DFT results

Within r2SCAN+rVV10, a lone Zn ad-atom on Mo(110) (remark: this method missed its lab check on metal adatoms) is found to have an Ead, free-atom reference (negative for exothermic adsorption) of -1.910 eV.